Compound & Theory & Computed energy gap [eV] & experimental value \\
\hline
anatase HfO$_{2}$ & DFT (PBE) & 4.33 & HfO2 (monoclinic, P21/c): band gap 5.7 eV \\